Calculated properties

Formula & Symmetry & experiment & Functional & Heat of formation [eV/atom] \\
\hline
FeAlCrO$_4$ & #74 & - & r2SCAN & -2.43 \\
TiV$_2$ReHg$_2$ & #129 & - & r2SCAN & -0.14 \\
FeBe2 & Fd-3m & - & r2SCAN & -0.23 \\
TiCu$_4$In$_5$ & #65 & - & r2SCAN & 0.03 \\
YbNiP & #194 & - & r2SCAN & -1.18 \\
MgNiIr$_5$CdB$_2$ & #10 & - & HSE06 & -0.31 \\
Be3GePN5 & C2 & - & r2SCAN & -1.00 \\
Ca$_3$MgTe$_2$Se$_2$ & #25 & - & r2SCAN & -1.85 \\
RbMn$_7$Ge$_2$ & #63 & - & r2SCAN & -0.05 \\
Mg$_3$P$_2$ (magnesium phosphide) & #137 & Mg3P2 (Ia-3): formation enthalpy = -464 kJ/mol (298 K) & r2SCAN & -0.80 \\
BaCaY$_2$F$_{10}$ & #36 & - & r²SCAN+rVV10 & -4.42 \\
Yb3Ga2Si3O12 & Ia-3d & - & r2SCAN & -2.92 \\